With GGA-PBEsol, we obtain for ordered Cd0.5Zn0.5Se in R3m (remark: without LO-TO splitting) a top zone-centre optical mode of 211 1/cm.
With GGA-PBE, we obtain for Hf3TiO8 in P4/mmm (at 20 GPa) (remark: doubtful) a hole eff. mass (directional harmonic avg.) of 0.685 m_0.
Calculations on Si6CGe5 in P3m1 (+0.8% biaxial strain in the (0001) plane) with PET-OMat-S (machine-learned potential) yield a volume per atom of 20.2 Å³ per atom.
With GGA-PBEsol, we obtain for a 2D form of boron nitride a CBM effective mass of 0.93 m_0.
Calculations on Sn4SiC3 in Pmm2 (at 1.5 GPa) with rVV10 yield a calculated energy gap of 0.00 eV.
Calculations on HfSnSiO6 in P2 (+1% biaxial strain in the (001) plane) with MACE-MPA-0 (machine-learned potential) yield a strain energy E_s of 1.145 meV atom⁻¹ and an average of the two in-plane principal stresses (tension taken as positive) of 0.917 GPa.
With PET-OMat-S (machine-learned potential), we obtain for ordered Mg0.5Cd0.5S in R3m (-2% biaxial strain in the (0001) plane) a volume per atom of 24.0 Å³ per atom.
Calculations on Nb2CN in C2/m with TPSS yield a calculated energy gap of 0.00 eV.